Simulation summary

AuCu3I4 (P-43m, cubic) / rSCAN / ΔEf -0.24 eV per atom
Co2YSiSb (I4mm, tetragonal) / r²SCAN / ΔEf -0.58 eV per atom
VAu3 (P4/nmm) / MACE-MPA-0 (machine-learned potential) (remark: doubtful: it relaxed to a cell whose proportions differ from the given one's by over 8%) / ΔEf 0.02 eV per atom
CuIn5 (P-3m1, trigonal) / optB88-vdW / ΔEf 0.05 eV per atom
Ce2Rh (R-3m) / RPA@r2SCAN (remark: doubtful: it includes the strain energy of another functional's geometry) / ΔEf -0.29 eV per atom
Mg2TiGeO6 (C2/m) / r2SCAN+D3(BJ)-ATM (remark: doubtful: it includes the strain energy of another functional's geometry) / ΔEf -2.70 eV per atom
RhRu3 (Pm-3m, cubic) / PET-OMAD-S (machine-learned potential) / ΔEf 0.10 eV per atom
Al2InP2As (Imm2, orthorhombic) / PBEsol / ΔEf -0.41 eV per atom
NbReB2 (Amm2, orthorhombic) / PBEsol / ΔEf -0.53 eV per atom
ordered Ge0.375Si0.625 (P-43m, cubic) / HSE06 (remark: doubtful: it includes the strain energy of another functional's geometry) / ΔEf 0.01 eV per atom
Cu2YLaO4 (P-3m1, trigonal) / TM / ΔEf -2.29 eV per atom
stannite ZnCu2SiTe4 (I-42m, tetragonal) / r2SCAN+D4+SOC / ΔEf -0.20 eV per atom
Ga2Na2STe3 (P3m1, trigonal) / r2SCAN+D3(BJ) / ΔEf -0.26 eV per atom
CdLiRbSeS (C2221, orthorhombic) / PET-OMAD-S (machine-learned potential) / ΔEf -1.05 eV per atom
GaAlBaSiSe6 (P1, triclinic) / r²SCAN / ΔEf -1.13 eV per atom
NiHf4Ge (I422, tetragonal) / MACE-MPA-0 (machine-learned potential) / ΔEf -0.47 eV per atom